Simulation summary

Formula & Symmetry & Case & Functional & Remark & Orientationally averaged effective hole mass (harmonic average) [mₑ] \\
\hline
zirconia & P4$_2$/nmc & -3% biaxial strain in the (100) plane & GGA-PBE & doubtful & 1.498 \\
GaAl$_2$N$_3$ & P3m1 & +3% uniaxial strain along [0001] & PBE+D3 & doubtful & 0.557 \\
delafossite ScCuO2 & R-3m & at 1.5 GPa & DFT-LDA & doubtful & 0.901 \\
K$_2$ClBr & C2/m & +6.75% shear strain between [100] and [010] & WC & - & 1.548 \\